{"formula": "solid solution of zirconium in aluminum at a temperature of 550 K", "xc": "r²SCAN", "segregation energy at the deepest site [eV]": -0.743, "volume added per dissolved atom [Å³]": 9.44}
{"formula": "solid solution of bromine in platinum at a temperature of 400 K", "xc": "r²SCAN", "segregation energy at the deepest site [eV]": -1.49, "volume added per dissolved atom [Å³]": 5.98}